| Formula | Space group | System | Theory | Remark | Result |
|---|---|---|---|---|---|
| bismuth oxyiodate | Pca21 | - | r2SCAN+rVV10 and r2SCAN | - | k²_max (thickness-shear mode) 13.7 %; maximum effective transverse piezoelectric stress constant of a clamped thin film 0.85 C m⁻²; largest piezoelectric energy harvesting (PEH) figure of merit 3.3 GPa |
| La3Mg2Sb3O14 | R-3m | n-type carriers | HSE06 with spin–orbit coupling | - | absolute Seebeck coefficient S(T = 300 K) at doping level N = 1e+18 cm⁻³ -377 μV K⁻¹; absolute Seebeck coefficient S(T = 300 K) at doping level N = 1e+19 cm⁻³ -190 μV K⁻¹; absolute Seebeck coefficient S(T = 300 K) at doping level N = 1e+20 cm⁻³ -57 μV K⁻¹ |
| germanium diselenide | Fdd2 | Se 3d core electrons, reference: 2H-NbSe2, in space group 194 | r²SCAN | - | electron binding energy with the valence band edge E_v taken as zero 53.45 eV; ΔBE 0.35 eV; initial-state CLS -0.34 eV; screening contribution to the core-level shift 0.69 eV |
| KHoW2O8 | C2/c | - | r²SCAN | - | wavenumber of the most intense infrared band 606 cm⁻¹; absolute infrared intensity of the most intense band 1851 km/mol; sum of IR intensities 11107 km/mol; ω_LO,max 946 cm⁻¹ |
| HfVSi | P4/nmm | - | r²SCAN | - | plasma frequency ω_p 3.9 eV; root-mean-square Fermi velocity 0.49 ×10⁶ m/s; ħω_ln 24 meV; root-mean-square phonon energy ħω_2 weighted by electron–phonon coupling 30 meV; Eliashberg function moment 2∫ω α²F(ω) dω 180 meV²; phonon energy ħω where cumulative λ(ω) reaches λ/2 28 meV |
| YAgSb2 | P4/nmm | - | PBEsol with spin–orbit coupling | - | plasma frequency ω_p 4.3 eV; root-mean-square Fermi velocity 0.76 ×10⁶ m/s; total DOS at the Fermi level (both spins) 0.29 per eV per atom; λ_ep 0.32; transport electron-phonon coupling constant 0.38; phonon energy at which the cumulative transport electron-phonon coupling reaches half its total 15 meV |
| platinum diselenide | R-3m | hole transport | HSE06 with spin–orbit coupling | - | absolute Seebeck coefficient S(T = 900 K) at doping level N = 1e+18 cm⁻³ -158 μV K⁻¹; absolute Seebeck coefficient S(T = 900 K) at doping level N = 1e+19 cm⁻³ -11 μV K⁻¹; absolute Seebeck coefficient S(T = 900 K) at doping level N = 1e+20 cm⁻³ 223 μV K⁻¹; absolute Seebeck coefficient S(T = 900 K) at doping level N = 1e+21 cm⁻³ 78 μV K⁻¹ |
| LiNbWO6 | P-421m | - | r²SCAN | signs depend on the cell's orientation | second-order NLO tensor element d14 1.99 pm/V |
| LaRhTe | F-43m | - | r2SCAN+rVV10 | - | 1D u_rms(La) at 0 K 0.034 Å; 1D u_rms(Rh) at 0 K 0.048 Å; 1D u_rms(Te) at 0 K 0.036 Å |
| K6MgO4 | P63mc | - | r²SCAN | - | static dielectric constant ε_0 9 |
| Dy3InC | Pm-3m | n-type carriers | HSE06 | - | maximum S²σ/τ at 300 K 3.6 ×10¹⁰ W/(m K² s); maximum S²σ/τ at 600 K 13 ×10¹⁰ W/(m K² s); maximum S²σ/τ at 900 K 25 ×10¹⁰ W/(m K² s) |
| skutterudite rhodium triphosphide | - | - | r²SCAN | - | vib. free energy (50 K) 58 meV atom⁻¹; vib. free energy (100 K) 57 meV atom⁻¹; vib. free energy (200 K) 50 meV atom⁻¹; vib. free energy (298 K) 34 meV atom⁻¹; vib. free energy (600 K) -52 meV atom⁻¹; vib. free energy (1000 K) -222 meV atom⁻¹ |
| MoPt | Pmma | at 300 K | r²SCAN | metallic, and in good metals electrons carry most of the heat; the lattice part leaves out scattering by electrons, so may be too high | electronic thermal conductivity from the Wiedemann–Franz law at 300 K 41 W/m-K; lattice component of thermal conductivity (κ_l) 16 W/m-K; κ_L (isotopically pure) 18 W/m-K; κ_L at 100 nm grain size 11 W/m-K; lattice heat diffusivity 6.1 mm²/s; C_V 2.59 MJ/(m³ K); heat-capacity-weighted anharmonic linewidth (% of frequency) 0.48 |
| V2WO6 | P42/mnm | calculated at 600 K | r2SCAN+U | - | lattice thermal conductivity along the a axis 5.5 W/m-K; lattice thermal conductivity along the b axis 5.5 W/m-K; κ_lat (c axis) 4.2 W/m-K |
| Sc2Rh4ZnGa | P4/mmm | - | r²SCAN | - | 1D u_rms(Sc) at 0 K 0.043 Å; 1D u_rms(Rh) at 0 K 0.035 Å; 1D u_rms(Zn) at 0 K 0.041 Å; 1D u_rms(Ga) at 0 K 0.040 Å |
| CsTaB2O6 | Pmn21 | - | r²SCAN | signs depend on the cell's orientation | purely electronic Pockels coefficient r33 -0.24 pm/V; purely electronic Pockels coefficient r13 -0.08 pm/V; purely electronic Pockels coefficient r51 -0.08 pm/V; purely electronic Pockels coefficient r42 0.07 pm/V; purely electronic Pockels coefficient r23 0.07 pm/V |